Simulation summary

Formula & Method & Remark & Harmonic Gibbs free energy of adsorption at 10 Pa and 200 °C [eV] & Harmonic Gibbs free energy of adsorption at 10 Pa and 300 °C [eV] & Harmonic Gibbs free energy of adsorption at 10 Pa and 400 °C [eV] \\
\hline
SiBr2Cl2 adsorbed on Mo/Si-terminated tetragonal MoSi2(110) & r2SCAN+rVV10//rev-vdW-DF2 & the same calculation in rev-vdW-DF2 missed its lab check on binding energies & -0.80 & -0.55 & -0.29 \\